Simulation summary

With PBE, we obtain for the (110) tetragonal WMoGe₂Si₂ surface in P4mm (9.3 Å film) a mean distance to the nearest neighbour of 2.565 Å, a distance between the film's outermost nuclei of 7.348 Å and a shortest distance between two atoms of 2.513 Å. With PBEsol, we obtain for the (100) monoclinic TiWNi₄ surface in C2/m (7.7 Å film) a mean distance to the nearest neighbour of 2.493 Å, a distance between the film's outermost nuclei of 6.352 Å and a shortest distance between two atoms of 2.479 Å. Calculations on the (110) tetragonal YPaO₄ surface in I4₁/amd (7.5 Å film) with r²SCAN yield a mean distance to the nearest neighbour of 2.186 Å, a distance between the film's outermost nuclei of 5.751 Å and a shortest distance between two atoms of 2.132 Å. Calculations on the (112̄0) alpha-germanium monotelluride surface in R3m (8.5 Å film) with PBE yield a mean distance to the nearest neighbour of 2.800 Å, a distance between the film's outermost nuclei of 6.541 Å and a shortest distance between two atoms of 2.785 Å. With PBEsol, we obtain for the (110) surface of HfZrO4 in I41/a (5.4 Å film) a mean distance to the nearest neighbour of 2.054 Å, a distance between the film's outermost nuclei of 4.641 Å and a shortest distance between two atoms of 1.958 Å. Calculations on the (100) monoclinic YSc₅N₆ surface in C2/m (14.6 Å film) with PBE yield a mean distance to the nearest neighbour of 2.167 Å, a distance between the film's outermost nuclei of 13.05 Å and a shortest distance between two atoms of 1.993 Å. Calculations on a (100) slab of Pt₂GeSi (about 8 Å thick ({110} on the underlying tetragonal axes), with Ti for the outermost Ge) with PBE yield a mean distance to the nearest neighbour of 2.479 Å, a height between the outermost atoms of 5.063 Å and a distance from a replaced site to the nearest atom of the rest of the film of 2.456 Å. With PBE, we obtain for the (010) orthorhombic ZrGeSi surface in Fdd2 (11.4 Å film) a mean distance to the nearest neighbour of 2.639 Å, a distance between the film's outermost nuclei of 9.175 Å and a shortest distance between two atoms of 2.535 Å. With PBEsol, we obtain for the (112̄0) trigonal Ta₂CN surface in P3m1 (9.7 Å film) a mean distance to the nearest neighbour of 2.019 Å, a distance between the film's outermost nuclei of 8.211 Å and a shortest distance between two atoms of 1.970 Å. Calculations on the (101̄0) hcp cobalt surface in P6₃/mmc (8.6 Å film) with PBE yield a mean distance to the nearest neighbour of 2.439 Å, a distance between the film's outermost nuclei of 7.019 Å and a shortest distance between two atoms of 2.421 Å. Calculations on a 2D sheet of Si₃H (with Cl for the outermost H) with PBE yield a mean distance to the nearest neighbour of 2.224 Å, a height between the outermost atoms of 11.24 Å and a distance from a replaced site to the nearest atom of the rest of the film of 2.081 Å. With PBEsol, we obtain for the (112̄0) trigonal LiNiSSe surface in P3m1 (5.2 Å film) a mean distance to the nearest neighbour of 2.276 Å, a distance between the film's outermost nuclei of 3.612 Å and a shortest distance between two atoms of 2.152 Å. Calculations on the (110) tetragonal TaNbC₂ surface in P4/mmm (8.9 Å film) with PBEsol yield a mean distance to the nearest neighbour of 2.128 Å, a distance between the film's outermost nuclei of 6.777 Å and a shortest distance between two atoms of 2.033 Å. With PBEsol, we obtain for the (001) orthorhombic ZrPtSi surface in Pnma (11.3 Å film) a mean distance to the nearest neighbour of 2.551 Å, a distance between the film's outermost nuclei of 9.949 Å and a shortest distance between two atoms of 2.409 Å. With PBE, we obtain for the (010) monoclinic In₃Ga₂P₃As₂ surface in Cm (4.1 Å film) a mean distance to the nearest neighbour of 2.413 Å, a distance between the film's outermost nuclei of 2.983 Å and a shortest distance between two atoms of 2.311 Å. With LDA, we obtain for the (112̄0) rhombohedral InGaNAs surface in R3m (3.7 Å film) a mean distance to the nearest neighbour of 2.023 Å, a distance between the film's outermost nuclei of 2.854 Å and a shortest distance between two atoms of 1.833 Å. With PBE, we obtain for the (100) monoclinic NbAsP surface in C2/m (12.1 Å film) a mean distance to the nearest neighbour of 2.573 Å, a distance between the film's outermost nuclei of 10.09 Å and a shortest distance between two atoms of 2.450 Å. Calculations on a (010) slab of Ba₂AlSb (about 10 Å thick (on the ordered crystal's own axes), with Bi for the outermost Sb) with PBE yield a mean distance to the nearest neighbour of 3.171 Å, a height between the outermost atoms of 7.988 Å and a distance from a replaced site to the nearest atom of the rest of the film of 2.844 Å. With PBE, we obtain for the (11-20) surface of TaNb2P3 in P-6m2 (10.0 Å film) a mean distance to the nearest neighbour of 2.502 Å, a distance between the film's outermost nuclei of 8.365 Å and a shortest distance between two atoms of 2.456 Å. With PBEsol, we obtain for the (111) pyrite-type palladium diantimonide surface (7.5 Å film) a mean distance to the nearest neighbour of 2.710 Å, a distance between the film's outermost nuclei of 6.925 Å and a shortest distance between two atoms of 2.665 Å. With PBE+D3(BJ), we obtain for a 2D sheet of rhombohedral chromium silicon telluride in R3̄ (1 layer) a mean distance to the nearest neighbour of 2.522 Å, a height between the outermost atoms of 3.455 Å and a lattice constant a of 6.721 Å. With PBEsol, we obtain for a (100) slab of AgCu₂Sn (about 9 Å thick (on the ordered crystal's own axes), with Ta for the outermost Sn) a mean distance to the nearest neighbour of 2.617 Å, a height between the outermost atoms of 7.008 Å and a distance from a replaced site to the nearest atom of the rest of the film of 2.579 Å. With PBEsol, we obtain for the (001) cubic zirconium dodecaboride surface in Fm3̄m (11.1 Å film) a mean distance to the nearest neighbour of 1.744 Å, a distance between the film's outermost nuclei of 9.719 Å and a shortest distance between two atoms of 1.639 Å. With PBEsol, we obtain for the (112̄0) trigonal lanthanum oxyselenide surface in P3̄m1 (4.0 Å film) a mean distance to the nearest neighbour of 2.362 Å, a distance between the film's outermost nuclei of 2.323 Å and a shortest distance between two atoms of 2.194 Å.